r²SCAN+rVV10 with PBEsol's Born charges and ε∞ predicts that BaTiO3 in the perovskite structure with 2 Na and 2 Nb substituting for Ba and Ti, respectively, per 8 f.u. (one quasi-random cell, stress-free, space group Cm, pseudocubic axes a ≤ b ≤ c, single domain at 0 K and fixed strain) (remark: this method missed its lab check; seems to include a switch that may be irreversible; the cell is polar, so this may be a frozen ferroelectric's response; its force constants are noisier than usual) has a field-induced polarization at 1 MV/cm along b in the softer sense of 29.60 μC/cm2 and an energy storage density at 1 MV/cm along b, in the softer direction of 4.20 J/cm³.
r²SCAN+rVV10 with PBEsol's Born charges and ε∞ predicts that BaTiO3 in the perovskite structure with 4 Na and 4 Ta substituting for Ba and Ti, respectively, per 8 f.u. (one quasi-random cell, stress-free, space group Cc, pseudocubic axes a ≤ b ≤ c, single domain at 0 K and fixed strain) (remark: this method missed its lab check; seems to include a switch that may be irreversible; the cell is polar, so this may be a frozen ferroelectric's response; its force constants are noisier than usual) has an a-axis polarisation induced by a field of 1 MV/cm in the more polarisable sense of 11.95 μC/cm2 and a stored energy density ∫E dP from 0 to 1 MV/cm along a, in the softer sense of 5.51 J/cm³.